First-principles data

| Compound | Space group | Case | Theory | Remark | E$_{form}$ [eV] |
|---|---|---|---|---|---|
| yttrium gallium antimonide (YGa$_2$Sb) | P4/mmm, tetragonal | neutral H interstitial (H$_\text{i}$), 32-site supercell, all Δμ = 0 relative to the elemental phases | r2SCAN+D3(BJ)+SOC | doubtful: it includes the strain energy of another functional's geometry | 1.11 |
| Mg4Rh2AuCu | R-3m | neutral Rh vacancy, 32-atom cell, from the pure elements | AM05 | doubtful: it includes the strain energy of another functional's geometry | 0.76 |
| titanium aluminum nitride (TiAl$_3$N$_4$) | I4/mmm, tetragonal | neutral N vacancy (V$_\text{N}$) (next to 5 Al and 1 Ti), 40-site supercell, all Δμ = 0 relative to the elemental phases | PBEsol | - | 4.35 |
| CaY$_3$Ag$_4$ intermetallic | P4/mmm, tetragonal | neutral Ca vacancy (V$_\text{Ca}$), 32-site supercell, all Δμ = 0 relative to the elemental phases | r2SCAN+SOC | doubtful: it includes the strain energy of another functional's geometry | 2.16 |
| C$_3$GeSi$_4$ | Pmn2$_1$, orthorhombic | neutral Si vacancy (V$_\text{Si}$) (next to 3 C and 1 Ge), 32-site supercell, all Δμ = 0 relative to the elemental phases | optB88-vdW | doubtful: it includes the strain energy of another functional's geometry | -0.04 |
| MgSc$_4$RuGa$_2$ intermetallic | R$\bar{3}$m, rhombohedral | neutral Sc vacancy (V$_\text{Sc}$) (14-fold site), 32-site supercell, all Δμ = 0 relative to the elemental phases | r2SCAN+rVV10 | - | 2.79 |
| magnesium iron chromium oxide (MgFeCr$_4$O$_8$) | Imm2, orthorhombic | neutral Fe-on-Cr antisite (Fe$_\text{Cr}$) (site 2 of 2), 28-site supercell, all Δμ = 0 relative to the elemental phases | rMS-RPBEl | doubtful: it includes the strain energy of another functional's geometry | 1.92 |
| tungsten molybdenum vanadium telluride (WMo$_2$VTe$_8$) | P3m1, trigonal | neutral Te vacancy (Vac$_\text{Te}$) (site 6 of 8), 36-site supercell, all Δμ = 0 relative to the elemental phases | GAM | doubtful: it includes the strain energy of another functional's geometry | -0.54 |
| lead tin telluride (Pb$_5$SnTe$_6$) | P2/m, monoclinic | neutral Pb-on-Te antisite (Pb$_\text{Te}$) (site 4 of 4), 24-site supercell, all Δμ = 0 relative to the elemental phases | HSE06 | doubtful: it includes the strain energy of another functional's geometry | 2.55 |
| Ba3CaSe4 | P4/mmm | neutral Ca vacancy, 32-atom cell, from the pure elements | SevenNet-l3i5 (machine-learned potential) | - | 4.26 |
| mercury zinc telluride (HgZn$_6$Te$_7$) | P1, triclinic | neutral Te vacancy (V$_\text{Te}$) (site 5 of 7), 28-site supercell, all Δμ = 0 relative to the elemental phases | r2SCAN+D3(BJ)-ATM | - | 3.44 |
| Hg$_2$SO$_4$ (mercurous sulfate) | P2/c, monoclinic | neutral S vacancy (V$_\text{S}$), 28-site supercell, all Δμ = 0 relative to the elemental phases | TPSS | doubtful: it includes the strain energy of another functional's geometry | 7.66 |